Q: What does GLLB-SC give for LiC in Immm (-2% biaxial strain in the (001) plane)?
A: The calculated smallest direct gap is 5.725 eV.

Task: estimate the BLYP result for moissanite-6H (SiC) (started as P63mc).
Answer: calculated smallest direct gap 3.412 eV
In the lab, SiC (cubic, F-43m) shows a smallest direct gap of 6.0 eV (300 K).

Task: estimate the GW (G0W0 from PBEsol) result for Mo4S5Se3 in Pm (Pm order with 50% unlike pairs).
Answer: calculated smallest direct gap 1.514 eV

Q: What does HSE06@PBE give for Al1 O6 Pb2 Ta1 in P4/mmm, no. 123?
A: The calculated smallest direct gap is 2.823 eV.

Task: estimate the r²SCAN0 result for Hf1 O8 Si2 Zr1 in P2, no. 3.
Answer: calculated smallest direct gap 6.863 eV

Task: estimate the mBJ result for Bi1 F6 Na1 Rb2 in P4/mmm, no. 123 (on the lattice of Cs2NaBiF6).
Answer: calculated smallest direct gap 4.643 eV

Task: estimate the LAK result for Hf1 O9 Pb3 Ti2 in Cmmm, no. 65.
Answer: calculated smallest direct gap 2.747 eV

Task: estimate the LDA result for Ga1 In1 O3 in R32, no. 155 (+1.5% biaxial strain in the (10-10) plane).
Answer: calculated smallest direct gap 1.552 eV
Measurements on unstrained Ga1 In1 O3 (β-Ga2O3 type, C2/m) find a band gap of 3.3 eV (approximate).